Simulation summary

sodium hexafluoroantimonate (NaSbF6) (Fm-3m, #225) (gap: HSE06, wavelength: 589, thickness: 500) was studied in r²SCAN, where its calculated Kane energy parameter of the lowest vertical band-to-band transition equals 0.00 eV.